Q: What does HISS give for a missing nitrogen atom with 2 added hydrogen atoms near the GaN(0001)/Al2O3 interface (4.1 Å into the GaN from its (0001) gallium-face interface with Al2O3 (interface 1)) (remark: one site in one model; shallow levels aren't counted)?
A: The stable charge state at the VBM of GaN is 3 e and the stable charge state at the CBM of GaN is -1 e.

Q: What does TASK give for Al2SiO5/GaN(0001) interface with a nearby oxygen vacancy (3.0 Angstrom into the amorphous Al2SiO5 layer from interface 1, the Ga-face (0001) GaN/Al2SiO5 interface, site bonded to 1 Al, 1 Si) (remark: one site in one model; shallow levels aren't counted; includes a wider rearrangement of the stack; a lower structure may be missing)?
A: The stable charge state at the VBM of GaN is 2 e and the stable charge state at the CBM of GaN is 0.00 e.